Simulation summary

monoclinic YRu2CP (space group No. 15), Ca on the Y site, 1 in 6
functional: r2SCAN
unit-cell parameter a: 3.784 Å
b-axis length: 10.96 Å
lattice constant c: 7.031 Å
average of the 4 shortest interatomic distances from the doping site: 2.651 Å
change in average atomic volume: 0.090 %

tetragonal ScZrIn (space group No. 107)
functional: r2SCAN
unit-cell parameter a: 3.358 Å
lattice constant c: 12.21 Å
crystallographic density D_x: 6.058 g/cm^3
mean nearest-neighbour (NN) spacing: 3.115 Å
shortest interatomic contact: 3.108 Å

SrCaAg2, (110)-cut slab, about 11 Å thick
functional: PBEsol
unit-cell parameter a: 5.307 Å
b-axis length: 7.420 Å
mean nearest-neighbour (NN) spacing: 3.033 Å
geometric thickness (center to center of the outermost atoms): 8.312 Å

In3Ga3SSe5, Zn on the Ga site (next to 1 In, 2 S and 1 Se) in a sheet, 1 in 9
functional: r2SCAN
unit-cell parameter a: 3.880 Å
b-axis length: 20.22 Å
geometric thickness (center to center of the outermost atoms): 5.433 Å
average of the 4 shortest interatomic distances from the doping site: 2.481 Å
relative variation of the area per atom: 0.780 %

cubic W4AlSe8 (space group No. 216)
functional: r2SCAN
unit-cell parameter a: 10.22 Å

GaAl3PAs3 (space group Amm2), Cd substituting for Al (next to 4 As), 1 in 18
functional: r2SCAN
unit-cell parameter a: 3.988 Å
b-axis length: 7.978 Å
lattice constant c: 11.27 Å
average of the 4 shortest interatomic distances from the doping site: 2.581 Å
change in average atomic volume: 0.821 %

orthorhombic FrNa2P (space group No. 59), C on the P site, 1 in 8
functional: r2SCAN
unit-cell parameter a: 4.947 Å
b-axis length: 7.025 Å
lattice constant c: 7.458 Å
average of the 6 shortest interatomic distances from the doping site: 2.730 Å
change in average atomic volume: -1.202 %

orthorhombic La2IrPt3Ga4 (space group No. 21), Zn on the Ga site (site 2 of 3), 1 in 12
functional: r2SCAN
unit-cell parameter a: 6.053 Å
b-axis length: 6.054 Å
lattice constant c: 10.51 Å
average of the 4 shortest interatomic distances from the doping site: 2.579 Å
change in average atomic volume: -0.059 %

B2 PdCu, Be on the Cu site, 1 in 16
functional: r2SCAN
unit-cell parameter a: 2.974 Å
average of the 8 shortest interatomic distances from the doping site: 2.494 Å
change in average atomic volume: -0.897 %

monoclinic YNi4Zn8 (space group No. 12), Co on the Ni site, 1 in 8
functional: r2SCAN
unit-cell parameter a: 9.805 Å
b-axis length: 8.457 Å
lattice constant c: 4.993 Å
average of the 10 shortest interatomic distances from the doping site: 2.508 Å
change in average atomic volume: -0.065 %

triclinic In3Al3P4Sb2 (space group No. 1)
functional: r2SCAN
unit-cell parameter a: 4.157 Å
b-axis length: 6.853 Å
lattice constant c: 11.05 Å

cubic Y2O3 (space group No. 206), Pb on the Y site (site 1 of 2), 1 in 16
functional: r2SCAN
unit-cell parameter a: 10.64 Å
average of the 6 shortest interatomic distances from the doping site: 2.372 Å
change in average atomic volume: 0.771 %

orthorhombic V5Au (space group No. 65)
functional: r2SCAN
unit-cell parameter a: 4.411 Å
b-axis length: 12.26 Å
lattice constant c: 3.067 Å
crystallographic density D_x: 9.041 g/cm^3
mean nearest-neighbour (NN) spacing: 2.497 Å
shortest interatomic contact: 2.442 Å

tetragonal Mn3Ge (space group No. 139), Fe on the Mn site (site 1 of 2), 1 in 24
functional: PBEsol
unit-cell parameter a: 3.663 Å
lattice constant c: 6.995 Å
average of the 12 shortest interatomic distances from the doping site: 2.542 Å
change in average atomic volume: -0.337 %

RuPt2NiAl4 (space group I4/mmm), Co substituting for Ni, 1 in 4
functional: r2SCAN
unit-cell parameter a: 5.774 Å
lattice constant c: 6.445 Å
average of the 14 shortest interatomic distances from the doping site: 2.759 Å
change in average atomic volume: -0.272 %

orthorhombic FrHO (space group No. 36)
functional: HSE06
unit-cell parameter a: 4.501 Å
b-axis length: 12.11 Å
lattice constant c: 4.625 Å